Computed values

Crystal & Symmetry & Case & Functional & Elastic constant C33 [GPa] & Elastic constant C44 [GPa] & Poisson's ratio (Hill average) & Longitudinal speed of sound in a polycrystal [km/s] & Transverse speed of sound in a polycrystal [km/s] & Elastic Debye temperature [K] \\
\hline
RuScC2 & #129 & keeping the ScFeC2 lattice & PBEsol & 620.4 & 73.52 & 0.380 & 8.396 & 3.697 & 578.6 \\
Ir3Sc4 & #166 & - & PBEsol & 191.5 & 62.22 & 0.329 & 4.626 & 2.337 & 296.7 \\